DFT results

Within hybrid DFT (HSE06), C13H9IN2O2 in P-1, #2 is found to have a calculated smallest direct band-gap energy Eg,dir of 2.78 eV, a calculated band gap including spin-orbit coupling of 2.72 eV and a calculated direct band gap with SOC of 2.72 eV. Within r2SCAN+U, Cs2LaPuO6 in Fm-3m is found to have a calculated smallest direct band-gap energy Eg,dir of 2.06 eV and a calculated band gap including spin-orbit coupling of 1.54 eV. Within hybrid DFT (HSE06), Cd(NH3)2I2 in C2/m, #12 is found to have a calculated smallest direct band-gap energy Eg,dir of 3.88 eV, a calculated band gap including spin-orbit coupling of 3.75 eV and a calculated direct band gap with SOC of 3.75 eV. Within hybrid DFT (HSE06), CsKPtH2 in R3m is found to have a calculated smallest direct band-gap energy Eg,dir of 3.40 eV, a calculated band gap including spin-orbit coupling of 3.00 eV and a calculated direct band gap with SOC of 3.10 eV. Within hybrid DFT (HSE06), Nb2O2F3 in C2/c, #15 is found to have a calculated smallest direct band-gap energy Eg,dir of 1.42 eV. Within hybrid DFT (HSE06), K2HF in R-3m, #166 is found to have a calculated smallest direct band-gap energy Eg,dir of 5.66 eV and a calculated band gap including spin-orbit coupling of 4.73 eV. Within hybrid DFT (HSE06), BaZnAs2O7 in P21/c, #14 is found to have a calculated smallest direct band-gap energy Eg,dir of 5.13 eV and a calculated band gap including spin-orbit coupling of 5.13 eV. NaP4N7 in Pmn21, #31 was studied in hybrid DFT (HSE06), where its calculated smallest direct band-gap energy Eg,dir equals 5.89 eV and its calculated band gap including spin-orbit coupling equals 5.80 eV.